DFT results

Crystal  Symmetry  Functional  Bulk modulus [GPa]
Co3Pd  Pmm2  SevenNet-0 (machine-learned potential)  157
InTiF4  P-43m  SevenNet-l3i5 (machine-learned potential)  13